Computed values

TiF4 on Si-terminated C54 TiSi2(111) with 8.8 preadsorbed Si atoms per nm², surface cell area 1.36 nm² by RPBE//rev-vdW-DF2 (remark: the same calculation in rev-vdW-DF2 missed its lab check on clean surfaces) → energy of adsorption (negative = exothermic) 0.14 eV, change in adsorption energy relative to the clean surface (positive = weaker binding) 0.04 eV
Ru (elemental ruthenium) (P6_3/mmc), Al_Ru + C_i defect complex, periodic simulation cell of 96 sites by DFT (r2SCAN) (remark: not checked against measurements; the interaction reaches far, so further shells and periodic images may matter; only an order of magnitude, with no vibrational entropy) → log₁₀ K_pair at 100 °C (dilute-limit equilibrium ratio of pair concentration to the product of isolated-solute concentrations, all per host atom) 3.2, log₁₀ K_pair at 400 °C (dilute-limit equilibrium ratio of pair concentration to the product of isolated-solute concentrations, all per host atom) 2.3
h-BN (P63/mmc), C on N's site, at the measured lattice, charge 0, spin 1/2, about D3h symmetry, nucleus: B with 3 N at 1.44 to 1.45 Å, 3.85 Å from the atom with the most spin, mean of 6 alike by hybrid DFT (HSE06) (remark: in a test radical the isotropic part was over 25% off the all-electron value) → A(¹¹B) principal value (smallest in magnitude) -0.73 MHz, boron-11 HFC principal value (second largest in magnitude) -1.83 MHz, largest-magnitude principal value of A(¹¹B) -1.94 MHz, core-polarization correction to the ¹¹B Fermi-contact hyperfine coupling 0.13 MHz
H interstitial in amorphous In-Ga-Zn-O (In:Ga:Zn = 2:1:2), Fermi energy at E_C, chemical potential set by ½H2 by DFT (r2SCAN) (remark: a learned potential made the glass; the activation energy is too high, to judge by measurements) → sample-to-sample standard deviation of the sum of the lowest formation energy and the long-range migration barrier, charge state +1 0.12 eV
reaction Ti(NH2)(Cp)* → Ti(Cp)* + NH2* on N/Ti-terminated TiN(100) by optB88-vdW//rev-vdW-DF2 (remark: this method puts whole depositions too far uphill) → Δ_rE for separately adsorbed species 1.67 eV
monoclinic hafnium(IV) oxide, N in an interstitial position, charge 0, spin 1/2, about C1 symmetry, nucleus: Hf with 7 O at 2.09 to 2.29 Å and 1 N at 2.19 Å, 2.19 Å from the atom with the most spin by hybrid DFT (HSE06) (remark: the isotropic part lacks core polarization) → hafnium-177 hyperfine interaction tensor eigenvalue closest to zero -9.41 MHz, principal component of A(¹⁷⁷Hf) with the second-largest magnitude -11.3 MHz, ¹⁷⁷Hf HFC principal value A_ii (greatest in magnitude) -11.9 MHz
the reaction tmm* → CH2CCH2* + CH2* on Cu(111), tmm: trimethylenemethane by rev-vdW-DF2 (remark: not checked against measurements) → Δ_rE for separately adsorbed species 1.87 eV
a-SiO2 with 4.1 OH/nm², reaction O-H* + (O)2InMe* → (O)3In* + CH4 (later ligand exchange; following O-H* + InMe3 → O-InMe2* + CH4 and then O-H* + O-InMe2* → (O)2InMe* + CH4; the grafted In is bonded to two O of the surface), 1.45 nm² surface cell by r2SCAN+rVV10 (remark: not checked against measurements; may be largely strain; one patch of a glass that a learned potential made) → ΔE_rxn (separated products) 0.45 eV
diamond (carbon), substitutional Ba, N_defect = 1E+20 cm-3, zero defect charge by HSE06 (partly with r2SCAN force constants) + T-matrix and Boltzmann transport (remark: the same calculation in r2SCAN missed its lab check; from a small supercell, whose images affect the defect strongly) → mean phonon-defect scattering rate τ⁻¹ at 4 THz from the mass perturbation V_M alone 9.0 ns⁻¹, mean phonon-defect scattering rate τ⁻¹ at 6 THz from the mass perturbation V_M alone 220 ns⁻¹, mean phonon-defect scattering rate τ⁻¹ at 8 THz from the mass perturbation V_M alone 740 ns⁻¹, mean phonon-defect scattering rate τ⁻¹ at 12 THz from the mass perturbation V_M alone 96 ns⁻¹, mean phonon-defect scattering rate τ⁻¹ at 16 THz from the mass perturbation V_M alone 59 ns⁻¹, mean phonon-defect scattering rate τ⁻¹ at 24 THz from the mass perturbation V_M alone 75 ns⁻¹
aqueous [Al(C5H9NO2)(OH)(H2O)4]²⁺ ion, octahedral, singlet, ligand bound by 1 carboxyl O, protonated at amine N; ligand, in any protonation state: L-prolinate by B3LYP-D4/C-PCM with no outer waters → length of the O–H bond to the most positive H atom 0.972 Å, zero point energy E_ZP 690.9 kJ mol⁻¹, CN_Al 6
a-In-Ga-O (cation ratio In:Ga = 1:5), In atom (bonded to 6 O at 2.07 to 2.28 Å), quenched structure 1, no defects by DFT (r2SCAN) (remark: such values missed their lab check, which had only other elements; a learned potential made the glass) → indium-115 quadrupolar coupling C_Q -213 MHz, η (EFG) 0.80
gas-phase dissociation AlMe(OSiH3)⁺ → Al(OSiH3)⁺ + CH3 by ωB97M-V//ωB97X-D3(BJ) (remark: not checked against measurements) → energy of dissociation at 0 K 3.83 eV